Computed values

Cr3N (space group P312), neutral Cr vacancy, 24-atom cell, N-rich / r2SCAN+rVV10 (remark: doubtful: it includes the strain energy of another functional's geometry) / formation energy: 1.25 eV
V8O19N (space group P1) / OFR2 / largest local spin magnetic moment μ_spin: 0.564 μB